## tetragonal U2MoWN8 (I4/mmm)
PBEsol+SOC results
remark: doubtful: the cell and its end members may not have kept one structure
energy of mixing from UWN4 and UMoN4 in the P4/mmm structure: -1.079 meV/atom